Computed values

TiMo2AlC2 MAX phase
functional: hybrid DFT (HSE06)
C33: 397.8 GPa
C44: 169.8 GPa
polycrystalline Poisson's ratio ν (Hill average): 0.271
longitudinal acoustic velocity (polycrystalline average): 7.875 km s⁻¹
transverse acoustic velocity vT in polycrystalline form: 4.411 km s⁻¹
Debye temperature (elastic): 640.8 K

Mo4IrRhNi2 (P4/mmm, No. 123)
functional: hybrid DFT (HSE06)
C33: 447.3 GPa
C44: 159.7 GPa
polycrystalline Poisson's ratio ν (Hill average): 0.308
longitudinal acoustic velocity (polycrystalline average): 6.206 km s⁻¹
transverse acoustic velocity vT in polycrystalline form: 3.270 km s⁻¹
Debye temperature (elastic): 456.0 K

Sr2TaPt4Si3 (P-4m2, No. 115)
functional: DFT-PBEsol
C33: 168.7 GPa
C44: 60.74 GPa
polycrystalline Poisson's ratio ν (Hill average): 0.377
longitudinal acoustic velocity (polycrystalline average): 4.140 km s⁻¹
transverse acoustic velocity vT in polycrystalline form: 1.842 km s⁻¹
Debye temperature (elastic): 233.4 K

Cs2N3Cl (P4/mbm, No. 127)
functional: DFT (r2SCAN)
C33: 34.16 GPa
C44: 7.36 GPa
polycrystalline Poisson's ratio ν (Hill average): 0.286
longitudinal acoustic velocity (polycrystalline average): 2.866 km s⁻¹
transverse acoustic velocity vT in polycrystalline form: 1.569 km s⁻¹
Debye temperature (elastic): 175.2 K

SrCdS2O8 (R-3, No. 148)
functional: DFT (r2SCAN)
C33: 77.78 GPa
C44: 40.04 GPa
polycrystalline Poisson's ratio ν (Hill average): 0.294
longitudinal acoustic velocity (polycrystalline average): 4.973 km s⁻¹
transverse acoustic velocity vT in polycrystalline form: 2.686 km s⁻¹
Debye temperature (elastic): 384.1 K

BeAl2SiN4 (I-42m, No. 121)
functional: DFT (r2SCAN)
C33: 359.4 GPa
C44: 211.0 GPa
polycrystalline Poisson's ratio ν (Hill average): 0.223
longitudinal acoustic velocity (polycrystalline average): 11.37 km s⁻¹
transverse acoustic velocity vT in polycrystalline form: 6.788 km s⁻¹
Debye temperature (elastic): 1060 K

TaAu6Sb (P4/mmm, No. 123)
functional: DFT-PBEsol
C33: 159.2 GPa
C44: 7.59 GPa
polycrystalline Poisson's ratio ν (Hill average): 0.461
longitudinal acoustic velocity (polycrystalline average): 3.089 km s⁻¹
transverse acoustic velocity vT in polycrystalline form: 0.834 km s⁻¹
Debye temperature (elastic): 107.8 K

Na2H4InO4Cl (P4/nmm)
functional: DFT-PBEsol
C33: 38.54 GPa
C44: 19.40 GPa
polycrystalline Poisson's ratio ν (Hill average): 0.318
longitudinal acoustic velocity (polycrystalline average): 4.131 km s⁻¹
transverse acoustic velocity vT in polycrystalline form: 2.134 km s⁻¹
Debye temperature (elastic): 301.5 K

Mg2Hg3Te5 (I-4m2, No. 119)
functional: DFT (r2SCAN)
C33: 47.63 GPa
C44: 19.25 GPa
polycrystalline Poisson's ratio ν (Hill average): 0.343
longitudinal acoustic velocity (polycrystalline average): 3.050 km s⁻¹
transverse acoustic velocity vT in polycrystalline form: 1.493 km s⁻¹
Debye temperature (elastic): 152.9 K

CaLuSeS (P4mm, No. 99)
functional: DFT (r2SCAN)
C33: 189.0 GPa
C44: 36.95 GPa
polycrystalline Poisson's ratio ν (Hill average): 0.234
longitudinal acoustic velocity (polycrystalline average): 4.852 km s⁻¹
transverse acoustic velocity vT in polycrystalline form: 2.858 km s⁻¹
Debye temperature (elastic): 335.6 K

MgHgPb2P4 (I-4, No. 82), fixed MgHgSn2P4 cell
functional: DFT (r2SCAN)
C33: 90.20 GPa
C44: 36.15 GPa
polycrystalline Poisson's ratio ν (Hill average): 0.344
longitudinal acoustic velocity (polycrystalline average): 4.106 km s⁻¹
transverse acoustic velocity vT in polycrystalline form: 2.001 km s⁻¹
Debye temperature (elastic): 228.4 K

Mo3Rh2Cu3 (R32, No. 155)
functional: DFT (r2SCAN)
C33: 322.1 GPa
C44: 67.79 GPa
polycrystalline Poisson's ratio ν (Hill average): 0.339
longitudinal acoustic velocity (polycrystalline average): 5.623 km s⁻¹
transverse acoustic velocity vT in polycrystalline form: 2.774 km s⁻¹
Debye temperature (elastic): 385.9 K